Calculated properties

With DFT (r2SCAN), we obtain for iridium monoboride (IrB) in Cmcm, #63 a field gradient Vzz (Ir) of 41.3 ×10²¹ V/m², a field gradient's asymmetry (Ir) of 0.06, a quadrupole coupling size (Ir) of 815 MHz and a highest NQR line (Ir) of 408 MHz.